crystal, space group, system, theory, a [Å], b-axis length [Å], lattice parameter c [Å], calculated density [g/cm^3], mean NN distance [Å], minimum first-shell distance around Te [Å]
WMo2VTe8, Pm, +1.2% biaxial strain in the (001) plane, PBE+D3(BJ), 6.393, 3.511, 12.98, 8.269, 2.718, 2.658